First-principles data

r2SCAN on HSE06 geometries gives an Ag substitutional in c-Si (defect charge -2, electron spin 1/2, point symmetry ~C1) a net spin on all the Ag atoms of 0.16 electrons and a net spin on all the Si atoms of 0.84 electrons.